Computed values

Calculations on a Cl atom (bonded to Zn; accepting 2 H bonds from O) of intact adsorbed ZnCl2 on non-crystalline InGaZnO4 carrying 6.9 OH per nm² of surface (adsorbed at an areal density of 0.86/nm²) with r²SCAN+rVV10 (remark: one small patch, and a learned potential made the glass; the surface is metastable, as it has a lower form; a bond of the surface opens) yield a Cl–Zn bond length of 2.23 Å, a smallest hydrogen–acceptor separation in hydrogen bonds donated to this atom by oxygen of 2.11 Å and a vertical position with respect to the top non-H surface atom prior to adsorption of 0.4 Å.